Within DD-PBE0 on r2SCAN geometries, a single Ru interstitial in a-C:H with 36% H content (Fermi level at mid-gap) (remark: not checked against measurements; the glass is a bond-switching model) is found to have a charge state with the lowest formation energy of 0.00 e.
one additional Na atom in an amorphous borosilicate network with four B atoms per 15 Si atoms (Fermi level at mid-gap) was studied in DFT-r2SCAN (remark: not checked against measurements; the glass is a bond-switching model), where its charge state with the lowest formation energy equals 1 e.
lithium interstitial in hydrogenated SiCN glass, 39 at.% hydrogen (Fermi level at mid-gap) was studied in DD-PBE0 on r2SCAN geometries (remark: not checked against measurements; the glass is a bond-switching model), where its charge state with the lowest formation energy equals 1 e.
Within DFT-r2SCAN, Y_i in a-SiN:H ([H] = 20 at.%) (Fermi level at mid-gap) (remark: not checked against measurements; the glass is a bond-switching model) is found to have a charge state with the lowest formation energy of 1 e.
Within r2SCAN+rVV10 on r2SCAN geometries, beryllium interstitial in hydrogenated SiCN glass, 39 at.% hydrogen (Fermi level at mid-gap) (remark: not checked against measurements; the glass is a bond-switching model; no lower charge was tried) is found to have a charge state with the lowest formation energy of 0.00 e.
interstitial Rh in amorphous InGaZnO4 (Fermi level at mid-gap) was studied in PBEsol on r2SCAN geometries (remark: not checked against measurements; a learned potential made the glass), where its charge state with the lowest formation energy equals 3 e.
Within HSE06 on r2SCAN geometries, boron on the carbon sublattice at a threading edge dislocation with b = 1/3⟨11-20⟩ in SiC (P6_3mc) (4H polytype, Burgers vector 1/3⟨11-20⟩, line along [0001], glide plane (1-100), lowest core structure found, one defect per 10.1 Å of line) (remark: not checked against measurements) is found to have a most stable charge state at the dislocation core with the Fermi level at mid-gap of 0.00 e, a lowest-formation-energy charge state in the bulk crystal, E_F at midgap of -1 e, a +1/0 charge-state transition energy at the dislocation core, referenced to the bulk valence band edge of 1.35 eV and a (0/-1) transition level above the bulk valence band maximum for the defect in bulk material of 0.58 eV.
Within DFT-r2SCAN, a single extra Cu atom in B- and P-containing silicate glass (BPSG) with 3 B and 2 P per 14 Si (Fermi level at mid-gap) (remark: not checked against measurements; the glass is a bond-switching model) is found to have a charge state with the lowest formation energy of 1 e.
Within PBEsol on r2SCAN geometries, an extra Sb atom in organosilicate glass (SiCOH) with CH2 as a quarter of its bridges (Fermi level at mid-gap) (remark: not checked against measurements; the glass is a bond-switching model) is found to have a charge state with the lowest formation energy of 0.00 e.
an extra Ru atom in amorphous Zr2Al2O7 (Fermi level at mid-gap) was studied in DFT-r2SCAN (remark: not checked against measurements; a learned potential made the glass), where its charge state with the lowest formation energy equals 2 e.
interstitial K in amorphous AlN (Fermi level at mid-gap) was studied in HSE06 on r2SCAN geometries (remark: not checked against measurements; a learned potential made the glass), where its charge state with the lowest formation energy equals 1 e.
Within HSE06 on r2SCAN geometries, an extra Ru atom in amorphous SiOₓ with x = 1.5 (Fermi level at mid-gap) (remark: not checked against measurements; the glass is a bond-switching model) is found to have a charge state with the lowest formation energy of 0.00 e.
Within HSE06 on r2SCAN geometries, Cl_i at the 30° Shockley partial in Ge (Fd-3m) (Burgers vector 1/6⟨112⟩, line along ⟨110⟩, glide plane (111), core structure: glide set, with its core atoms paired along the line, one defect per 16.1 Å of line) (remark: not checked against measurements; an electronic state is unsure) is found to have a most stable charge state at the dislocation core with the Fermi level at mid-gap of -1 e and a lowest-formation-energy charge state in the bulk crystal, E_F at midgap of 1 e.
Within DFT-r2SCAN, a single extra Ru atom in B- and P-containing silicate glass (BPSG) with 3 B and 2 P per 14 Si (Fermi level at mid-gap) (remark: not checked against measurements; the glass is a bond-switching model) is found to have a charge state with the lowest formation energy of 1 e.
Within HSE06 on r2SCAN geometries, B_Si at the extrinsic Frank partial in Si (Fd-3m) (Burgers vector 1/3⟨111⟩, line along ⟨110⟩, fault plane (111), core structure: 5/7 ring, with every atom fourfold, one defect per 15.4 Å of line) (remark: not checked against measurements) is found to have a most stable charge state at the dislocation core with the Fermi level at mid-gap of -1 e and a lowest-formation-energy charge state in the bulk crystal, E_F at midgap of -1 e.
an extra Cu atom in amorphous SiO2 of ordinary density, built by bond switching (Fermi level at mid-gap) was studied in HSE06 on r2SCAN geometries (remark: not checked against measurements; the glass is a bond-switching model), where its charge state with the lowest formation energy equals 1 e.
Within HSE06 on r2SCAN geometries, interstitial Ir in amorphous HfO2 (Fermi level at mid-gap) (remark: not checked against measurements; a learned potential made the glass) is found to have a charge state with the lowest formation energy of 1 e.
Within HSE06 on r2SCAN geometries, an interstitial Ga atom in porous organosilicate glass (SiCOH) with two methyls per three Si atoms (Fermi level at mid-gap) (remark: not checked against measurements; the glass is a bond-switching model) is found to have a charge state with the lowest formation energy of 1 e.
Within DD-PBE0 on r2SCAN geometries, an extra In atom in H-free amorphous silicon oxycarbide with 9% C (Fermi level at mid-gap) (remark: not checked against measurements; the glass is a bond-switching model) is found to have a charge state with the lowest formation energy of 1 e.
an interstitial Zn atom in fluorinated silicate glass (SiOF) containing 7% F (Fermi level at mid-gap) was studied in PBEsol on r2SCAN geometries (remark: not checked against measurements; the glass is a bond-switching model; no lower charge was tried), where its charge state with the lowest formation energy equals 0.00 e.
interstitial Na in amorphous Al3O3N (Fermi level at mid-gap) was studied in DFT-r2SCAN (remark: not checked against measurements; a learned potential made the glass), where its charge state with the lowest formation energy equals 1 e.
Within HSE06 on r2SCAN geometries, interstitial Rb in amorphous Si3N4 (Fermi level at mid-gap) (remark: not checked against measurements; a learned potential made the glass; the guest binds to a flaw of the glass in some cells) is found to have a charge state with the lowest formation energy of 1 e.
an extra Mo atom in amorphous SiO2 with one OH group per six Si (Fermi level at mid-gap) was studied in DFT-r2SCAN (remark: not checked against measurements; the glass is a bond-switching model; no lower charge was tried), where its charge state with the lowest formation energy equals 0.00 e.
an extra Li atom in hydrogenated amorphous silicon, with 10% H (Fermi level at mid-gap) was studied in PBEsol on r2SCAN geometries (remark: not checked against measurements; a learned potential made the glass), where its charge state with the lowest formation energy equals 1 e.
interstitial Tl in amorphous InGaZnO4 (Fermi level at mid-gap) was studied in r2SCAN+rVV10 on r2SCAN geometries (remark: not checked against measurements; a learned potential made the glass; the cell was lower at charge +2, which isn't counted; charge or spin leaves the guest in some cells), where its charge state with the lowest formation energy equals 1 e.
one Cu interstitial in hydrogenated amorphous silicon carbide, a-SiC:H, at 42% H (Fermi level at mid-gap) was studied in DD-PBE0 on r2SCAN geometries (remark: not checked against measurements; the glass is a bond-switching model; no lower charge was tried), where its charge state with the lowest formation energy equals -1 e.
Li interstitial in amorphous SiBCN with an H content of 8% (Fermi level at mid-gap) was studied in DFT-r2SCAN (remark: not checked against measurements; the glass is a bond-switching model; the guest binds to a flaw of the glass in some cells), where its charge state with the lowest formation energy equals 1 e.
an extra Sr atom in hydrogenated amorphous silicon nitride (SiN:H) with 20% H (Fermi level at mid-gap) was studied in HSE06 on r2SCAN geometries (remark: not checked against measurements; the glass is a bond-switching model; no lower charge was tried; the guest binds to a flaw of the glass in some cells), where its charge state with the lowest formation energy equals 0.00 e.
Within HSE06 on r2SCAN geometries, O substituting for N at a mixed (a+c) threading dislocation in GaN (P6_3mc) (Burgers vector 1/3⟨11-23⟩, line along [0001], glide plane (1-100), lowest core structure found, one defect per 10.4 Å of line) (remark: not checked against measurements) is found to have a most stable charge state at the dislocation core with the Fermi level at mid-gap of 1 e, a lowest-formation-energy charge state in the bulk crystal, E_F at midgap of 1 e and a +1/-1 charge-state transition energy at the dislocation core, referenced to the bulk valence band edge of 2.36 eV.
Within r2SCAN+rVV10 on r2SCAN geometries, interstitial K in amorphous Zr2Al2O7 (Fermi level at mid-gap) (remark: not checked against measurements; a learned potential made the glass) is found to have a charge state with the lowest formation energy of 1 e.
Within r2SCAN+rVV10 on r2SCAN geometries, interstitial Cu in amorphous AlN (Fermi level at mid-gap) (remark: not checked against measurements; a learned potential made the glass) is found to have a charge state with the lowest formation energy of 1 e.
interstitial Mg in amorphous Al2SiO5 (Fermi level at mid-gap) was studied in DFT-r2SCAN (remark: not checked against measurements; a learned potential made the glass), where its charge state with the lowest formation energy equals 2 e.